Computed values

crystal; symmetry; system; method; result
NbPt12Al3; P4/mmm; Si-for-Al substitution (Si_Al) (site 2 of 2), site fraction 1/6; v2-sregTM; electronic density of states near the Fermi level (within about 0.4 eV) 0.456 states/eV per atom
NdRu2CP; Cmcm; -; DFT-PBEsol; "electronic density of states near the Fermi level (within about 0.4 eV) 1.417 states/eV per atom; spin polarization ratio near the Fermi energy 70.03 %; maximum spin magnetic moment on a single atom 2.922 Bohr magnetons"
Zn2Ga; I4/mmm; neutral Zn-on-Ga antisite (Zn_Ga), periodic cell with 27 atoms; DFT-r2SCAN; electronic density of states near the Fermi level (within about 0.4 eV) 0.219 states/eV per atom
La8Ag6CuAu; I4/mmm; -; DFT-PBEsol; "electronic density of states near the Fermi level (within about 0.4 eV) 1.041 states/eV per atom; mixing enthalpy with respect to P4/mmm La4Ag3Cu and P4/mmm La4Ag3Au 1.139 meV atom⁻¹"
ZrTiSb2; P21; neutral Ti interstitial, 32-atom cell; DFT-HSE06; electronic density of states near the Fermi level (within about 0.4 eV) 0.445 states/eV per atom
WP2; Cmc21; C-for-P substitution (C_P) (5-fold site), doped with 4.17% carbon; r2SCAN+SOC; electronic density of states near the Fermi level (within about 0.4 eV) 0.189 states/eV per atom
AgSnBi; F-43m; Mg-for-Ag substitution (Mg_Ag), site fraction 1/8; DFT-PBEsol; electronic density of states near the Fermi level (within about 0.4 eV) 0.369 states/eV per atom
Sn4Te5; P-3m1; -; v2-sregTM; electronic density of states near the Fermi level (within about 0.4 eV) 0.482 states/eV per atom
Pt4S2Se5Te; P3m1; neutral vacancy on the Pt sublattice (V_Pt) (site 3 of 4), periodic cell with 36 atoms; optB88-vdW; electronic density of states near the Fermi level (within about 0.4 eV) 0.348 states/eV per atom
Hf9TiIn2; P4/mmm; Zr substituting for Hf (site 2 of 4), 1 in 18; DFT-PBEsol; electronic density of states near the Fermi level (within about 0.4 eV) 1.061 states/eV per atom
rutile VO2; P42/mnm; -; DFT (LDA); "electronic density of states near the Fermi level (within about 0.4 eV) 0.608 states/eV per atom; spin polarization ratio near the Fermi energy 62.62 %; maximum spin magnetic moment on a single atom 0.964 Bohr magnetons"
LaPtCu4; F-43m; Ga-for-Pt substitution (Ga_Pt), site fraction 1/4; rev-vdW-DF2; electronic density of states near the Fermi level (within about 0.4 eV) 0.426 states/eV per atom
1T-HfTe2; P-3m1; Na-for-Hf substitution (Na_Hf), site fraction 1/9; rVV10; electronic density of states near the Fermi level (within about 0.4 eV) 0.357 states/eV per atom
A15 V3Co; -; -; rSCAN; electronic density of states near the Fermi level (within about 0.4 eV) 0.951 states/eV per atom
Y4ZrN5; I4/m; neutral Y vacancy, 30-atom cell; optB88-vdW; electronic density of states near the Fermi level (within about 0.4 eV) 0.048 states/eV per atom
Sr2NbO4; I4/mmm; -; AM05; electronic density of states near the Fermi level (within about 0.4 eV) 0.359 states/eV per atom